First-principles data

compound	system	method	remark	result
clean Pt(111) surface	reaction Ru(cymene)(chd) → C16H21Ru* + H* (by C-H scission; Ru(cymene)(chd) = (1,3-cyclohexadiene)(p-cymene)ruthenium), supercell area of 1.07 nm²	r2SCAN+rVV10	crowded by its periodic images; its electronic state is in doubt	C–H separation at the saddle point for the bond that breaks 1.38 Å; lower limit on the imaginary-mode wavenumber at the TS 292 cm⁻¹; zero-point energy difference between the transition state and the separated reactants -0.22 eV
bare TiN(100) slab	reaction LaCp3 → C15H14La* + H* (by C-H scission, on the surface's metal atoms; LaCp3 = tris(cyclopentadienyl)lanthanum), supercell area of 1.16 nm²	r2SCAN+rVV10	-	C–H separation at the saddle point for the bond that breaks 1.46 Å; lower limit on the imaginary-mode wavenumber at the TS 1171 cm⁻¹; zero-point energy difference between the transition state and the separated reactants -0.22 eV
W(110)-(2×1)-O (0.5 ML, threefold hollow sites)	reaction RuCp2 → C10H9Ru* + H* (by C-H scission, on the surface's metal atoms; RuCp2 = bis(cyclopentadienyl)ruthenium), supercell area of 1.13 nm²	r2SCAN+rVV10	-	C–H separation at the saddle point for the bond that breaks 1.46 Å; lower limit on the imaginary-mode wavenumber at the TS 1051 cm⁻¹; zero-point energy difference between the transition state and the separated reactants -0.14 eV
bare Cu(110)	reaction Ru(tmm)(CO)3 → C7H5O3Ru* + H* (by C-H scission; Ru(tmm)(CO)3 = tricarbonyl(trimethylenemethane)ruthenium), 1.08 nm² cell	r2SCAN+rVV10	-	C–H separation at the saddle point for the bond that breaks 1.90 Å; lower limit on the imaginary-mode wavenumber at the TS 922 cm⁻¹
clean Ru(0001) surface	reaction MeSO3H → CH3O3S* + H* (by C-H scission; MeSO3H = methanesulfonic acid), supercell area of 1.01 nm²	r2SCAN+rVV10	-	C–H separation at the saddle point for the bond that breaks 1.31 Å; lower limit on the imaginary-mode wavenumber at the TS 570 cm⁻¹
pristine Si–Co–Si trilayer-terminated CoSi2(111)	reaction aniline → C6H6N* + H* (by C-H scission), supercell area of 1.10 nm²	r2SCAN+rVV10	-	C–H separation at the saddle point for the bond that breaks 1.54 Å; lower limit on the imaginary-mode wavenumber at the TS 450 cm⁻¹; zero-point energy difference between the transition state and the separated reactants -0.08 eV
clean Mo(110) surface	reaction Hf(MeCp)2Me2 → HfC12H13* + H* + CH3* + CH3* (in which further bonds part too; Hf(MeCp)2Me2 = dimethylbis(methylcyclopentadienyl)hafnium), supercell area of 1.12 nm²	r2SCAN+rVV10	crowded by its periodic images; other bonds change too	C–H separation at the saddle point for the bond that breaks 1.47 Å; lower limit on the imaginary-mode wavenumber at the TS 1011 cm⁻¹; zero-point energy difference between the transition state and the separated reactants -0.39 eV
disordered RuO2 layer on Ru(0001), with 3.8 OH per nm² (a model of ruthenium's native oxide)	reaction Ta(NMe2)5 → C10H29N5Ta* + H* (by C-H scission; Ta(NMe2)5 = pentakis(dimethylamido)tantalum), 1.57 nm² cell	r2SCAN+rVV10	one patch of a glass that a learned potential made; other bonds change too	C–H separation at the saddle point for the bond that breaks 1.64 Å; lower limit on the imaginary-mode wavenumber at the TS 421 cm⁻¹
clean Ir(111) surface	reaction HfCp(NMe2)3 → C11H22HfN3* + H* (by C-H scission; HfCp(NMe2)3 = (cyclopentadienyl)tris(dimethylamido)hafnium), supercell area of 1.02 nm²	r2SCAN+rVV10	crowded by its periodic images	C–H separation at the saddle point for the bond that breaks 1.32 Å; lower limit on the imaginary-mode wavenumber at the TS 508 cm⁻¹; zero-point energy difference between the transition state and the separated reactants -0.13 eV
bare TiC(100) slab	reaction Hf(NMe2)4 → C8H23HfN4* + H* (by C-H scission; Hf(NMe2)4 = tetrakis(dimethylamido)hafnium), supercell area of 1.21 nm²	r2SCAN+rVV10	-	C–H separation at the saddle point for the bond that breaks 1.47 Å; lower limit on the imaginary-mode wavenumber at the TS 1023 cm⁻¹
bare Co(0001)	reaction C2H5O* → C2H4O + H* at a full inhibitor layer of ethanol (bound by EtOH → C2H5O* + ½ H2; 5.4 per nm²), 1.47 nm² cell	r2SCAN+rVV10	-	C–H separation at the saddle point for the bond that breaks 1.63 Å; smallest of the 3 scissile oxygen–cobalt bond distances at the transition state 2.02 Å; longest oxygen–cobalt distance in the transition state among the 3 such bonds broken in the reaction 2.11 Å; lower limit on the imaginary-mode wavenumber at the TS 881 cm⁻¹; zero-point energy correction to the activation energy -0.19 eV